a-SiO2 slab with 4.1 surface OH per nm², tetrakis(dimethylamido)titanium adsorbed on a full inhibitor layer of bis(dimethylamino)dimethylsilane (bound by SiMe2(NMe2)2 + H* → SiC4H12N* + C2H7N; 2.1 per nm²), 1.45 nm² cell | transition-state theory on HSE06-D3(BJ)//r²SCAN+rVV10 (remark: not checked against measurements; one patch of a glass that a learned potential made; the slab has a lower form; with estimated vibrations) | log10 of the molecular desorption rate constant in s⁻¹ at 150 °C 11.0 | log10 of the molecular desorption rate constant in s⁻¹ at 250 °C 12.5
bare Mo(110), Mo(CO)6 adsorbed on a full inhibitor layer of butanal (bound by butanal → C4H7O* + ½ H2; 5.9 per nm²), less one molecule per cell,, 1.54 nm² cell | transition-state theory on optB88-vdW//r²SCAN+rVV10 (remark: not checked against measurements; with estimated vibrations) | log10 of the molecular desorption rate constant in s⁻¹ at 150 °C 11.1 | log10 of the molecular desorption rate constant in s⁻¹ at 250 °C 12.2 | log10 of the molecular desorption rate constant in s⁻¹ at 350 °C 12.8
a-Si3N4 slab terminated by NH2 (4.3 nm⁻²) and NH (4.3 nm⁻²), tetrakis(dimethylamido)hafnium adsorbed on a full inhibitor layer of butanoic acid (bound by nPrCOOH + NH2* → C4H7O2* + NH3; 4.3 per nm²), 1.16 nm² cell | transition-state theory on rev-vdW-DF2//r²SCAN+rVV10 (remark: not checked against measurements; one patch of a glass that a learned potential made; the slab has a lower form; with estimated vibrations) | log10 of the molecular desorption rate constant in s⁻¹ at 150 °C 12.3
bare TiN(100), bis(cyclopentadienyl)dihydridomolybdenum adsorbed on a full inhibitor layer of aniline (bound by aniline → C6H6N* + ½ H2; 4.5 per nm²), 1.78 nm² cell | transition-state theory on rev-vdW-DF2//r²SCAN+rVV10 (remark: not checked against measurements; its electronic state is in doubt; with estimated vibrations) | log10 of the molecular desorption rate constant in s⁻¹ at 150 °C 12.8